Simulation summary

At the r2SCAN on HSE06 geometries level, a missing P atom in zinc blende gallium phosphide (F-43m, #216) (charge -2, spin 1/2, about C2 symmetry, nucleus: P with 4 Ga at 2.34 to 2.41 Å, 2.41 Å from the atom with the most spin, mean of 2 alike) (remark: this charge is never the stable one) shows an integrated spin magnetization in the atom's Voronoi volume of 0.037 electrons.
At the HSE06 hybrid DFT level, a vacancy of Si in Si2N2O (Cmc21) (charge +1, spin 1/2, about C1 symmetry, nucleus: Si with 1 O at 1.62 Å and 3 N at 1.72 to 1.73 Å, 3.42 Å from the atom with the most spin) (remark: the state is in doubt) shows an integrated spin magnetization in the atom's Voronoi volume of 0.001 electrons, a s-orbital spin population in the atom's PAW sphere of -0.001 electrons, a local p-channel spin population (PAW-sphere projection) of -0.001 electrons and a d-projected spin magnetization within the atom's PAW sphere of 0.002 electrons.
At the r2SCAN on HSE06 geometries level, Sb on Si's site next to a vacancy of Si in diamond cubic Si (Fd-3m) (charge -2, spin 1/2, about D3d symmetry, nucleus: Si with 4 Si at 2.36 to 2.37 Å, 6.06 Å from the atom with the most spin, mean of 6 alike) (remark: probably depends on the cell's size; sensitive to the k-mesh) shows an integrated spin magnetization in the atom's Voronoi volume of 0.007 electrons.
At the PBEsol on HSE06 geometries level, interstitial N in 3C-SiC (F-43m) (3C polytype, charge +2, spin 1/2, about C2v symmetry, nucleus: Si with 4 C at 1.86 to 1.89 Å, 5.3 Å from the atom with the most spin, mean of 4 alike) shows an integrated spin magnetization in the atom's Voronoi volume of 0.007 electrons.
According to r2SCAN on HSE06 geometries, Cr on Si's site in beta-Si3N4 (P63/m) (charge +1, spin 1/2, about Cs symmetry, nucleus: Si with 4 N at 1.72 to 1.77 Å, 3.06 Å from the atom with the most spin) has an integrated spin magnetization in the atom's Voronoi volume of 0.004 electrons.
At the DD-PBE0 on HSE06 geometries level, Al on Si's site next to B on Si's site in alpha-quartz SiO2 (P3221) (charge -1, spin 1/2, about C1 symmetry, nucleus: Si with 4 O at 1.60 to 1.62 Å, 3.61 Å from the atom with the most spin) (remark: HSE06, which gave the structure, may spread the hole too far) shows an integrated spin magnetization in the atom's Voronoi volume of 0.001 electrons.
According to r2SCAN on HSE06 geometries, Cu on Hf's site in monoclinic HfO2 (P21/c) (charge +1, spin 1, about C1 symmetry, nucleus: Cu with 4 O at 1.80 to 1.84 Å, part of the defect, 1.84 Å from the atom with the most spin) (remark: a lower, rearranged state exists; the ground state is unsure) has an integrated spin magnetization in the atom's Voronoi volume of 0.037 electrons.
At the r2SCAN on HSE06 geometries level, substitutional Cl in cubic diamond (carbon) (charge +1, spin 1, about C2v symmetry, nucleus: C with 4 C at 1.52 to 1.55 Å, 2.25 Å from the atom with the most spin, mean of 4 alike) shows an integrated spin magnetization in the atom's Voronoi volume of 0.028 electrons.
According to r2SCAN on HSE06 geometries, interstitial Fe in zinc blende Si<sub>0.5</sub>Ge<sub>0.5</sub> (an ordered alloy, charge +1, spin 3/2, about C3v symmetry, nucleus: Si with 4 Ge at 2.40 Å, 4.65 Å from the atom with the most spin, mean of 3 alike) has an integrated spin magnetization in the atom's Voronoi volume of 0.007 electrons.
At the HSE06 hybrid DFT level, interstitial F in alpha-gallium nitride (charge 0, spin 1/2, about Cs symmetry, nucleus: Ga with 4 N at 1.93 to 1.95 Å, 4.1 Å from the atom with the most spin, mean of 2 alike) (remark: this charge is never the stable one) shows an integrated spin magnetization in the atom's Voronoi volume of 0.002 electrons, a local p-channel spin population (PAW-sphere projection) of 0.001 electrons and a d-projected spin magnetization within the atom's PAW sphere of 0.001 electrons.
According to r2SCAN on HSE06 geometries, an oxygen divacancy in A-lanthanum oxide (charge +1, spin 1/2, on the O site with 6 La at a mean 2.73 Å and the O site with 4 La at a mean 2.39 Å, about Cs symmetry, nucleus: La with 6 O at 2.33 to 2.76 Å, 3.75 Å from the atom with the most spin) has an integrated spin magnetization in the atom's Voronoi volume of -0.058 electrons.
At the DD-PBE0 on HSE06 geometries level, a vacancy of P in zinc-blende InP (F-43m) (charge 0, spin 1/2, about D2d symmetry, nucleus: In with 3 P at 2.57 to 2.65 Å, with the most spin, mean of 4 alike) (remark: this charge is never the stable one; a mean over unlike nuclei or directions) shows an integrated spin magnetization in the atom's Voronoi volume of 0.119 electrons.